Calculated properties

At the PBEsol level, BaMgO2 (P4/mmm) shows a mean atomic volume of 16 Å^3/atom.
According to r2SCAN, trigonal Sc2AuGa3 (P3m1, #156) has a density of states within about 0.2 eV of the Fermi energy of 0.226 states/eV per atom.
At the PET-OMAD-S (machine-learned potential) level, rhombohedral Y3Sc3Al2N8 (R3m, #160) (under uniaxial strain of +0.75% in the [1-100] direction) shows an elastic strain energy of 0.576 meV per atom and a uniaxial stress (tension positive) of 2.106 GPa.
According to r2SCAN, monoclinic Sc5Ni (C2/m, #12) (external pressure of 4 GPa) has a mean atomic volume of 21 Å^3/atom.
According to mBEEF, tetragonal Na3NiO2 (P42/mnm, #136) (FM ordering) has a net magnetization of 0.2 μB per atom.
According to r2SCAN, rhombohedral Pb4Si3 (R3m, #160) (in the unit cell of Sn4Si3) has a calculated E_gap of 0.0 eV.
At the EAM (force field) level, tetragonal MoFe2Pt (I-4m2, #119) shows a min. optical phonon freq. at Γ (imag. as negative) of 132.8 cm-1.
According to PBEsol, tetragonal Mn4CoAl5 (P4/mmm, #123) ((001) plane strained biaxially by +0.5%) has a 589 nm reflectivity of 50.58 %, a RI at 589 nm of 2.441, an extinction coefficient at 589 nm of 2.813, a RI at 193 nm of 2.299 and an extinction coefficient at 193 nm of 2.545.